compound  symmetry  system  functional  remark  result
D022 Al3Ta  -  -  DFT-PBE  -  D(E) averaged from about 0.2 eV below to about 0.2 eV above EF 0.154 states/eV per atom; avg. Fermi velocity vF 3.428 10⁵ m/s
AlGaNAs  Pmm2  -  PW91  -  D(E) averaged from about 0.2 eV below to about 0.2 eV above EF 0.121 states/eV per atom
GaAuSSe  Cm  +1% (001) biaxial strain, out-of-plane dimension fixed  r²SCAN+D3(BJ)  doubtful  D(E) averaged from about 0.2 eV below to about 0.2 eV above EF 0.081 states/eV per atom
MoHfN2  P-6m2  with the lattice vectors of HfZrN2  AM05  doubtful: the average over energy may be far from the value at the Fermi level itself, and can even change the other way  D(E) averaged from about 0.2 eV below to about 0.2 eV above EF 0.721 states/eV per atom
Ga2LiRu  Fm-3m  -  MS2  -  D(E) averaged from about 0.2 eV below to about 0.2 eV above EF 0.413 states/eV per atom; avg. Fermi velocity vF 7.081 10⁵ m/s
NbMoAl4  F222  at 15 GPa  DFT-PBE  -  D(E) averaged from about 0.2 eV below to about 0.2 eV above EF 0.757 states/eV per atom
BiPd2SrP  I4mm  -  DFT (LDA)  -  D(E) averaged from about 0.2 eV below to about 0.2 eV above EF 0.449 states/eV per atom
Sb4As3I3  Cm  under uniaxial strain of +1.5% in the [001] direction  DFT (LDA)  -  D(E) averaged from about 0.2 eV below to about 0.2 eV above EF 0.171 states/eV per atom
α-LaC2  -  at 2 GPa  DFT-PBE  -  D(E) averaged from about 0.2 eV below to about 0.2 eV above EF 0.341 states/eV per atom; avg. Fermi velocity vF 7.228 10⁵ m/s; Drude ħω_p (rms average over x, y and z) 5.689 eV; ωp (basal plane) 5.259 eV; Drude plasma energy ħω_p along the c axis 6.464 eV; direction-averaged resistivity scaling figure of merit (ρ0λ) 12.34 10⁻¹⁶ Ω m²
ZrMoCN  P4/mmm  with the lattice vectors of HfZrCN  AM05  -  D(E) averaged from about 0.2 eV below to about 0.2 eV above EF 0.550 states/eV per atom; avg. Fermi velocity vF 5.357 10⁵ m/s
VMoHfC2  R3m  -  DFT-PBE  -  D(E) averaged from about 0.2 eV below to about 0.2 eV above EF 0.307 states/eV per atom
ordered InP0.5Sb0.5  R3m  -  rSCAN  -  D(E) averaged from about 0.2 eV below to about 0.2 eV above EF 0.033 states/eV per atom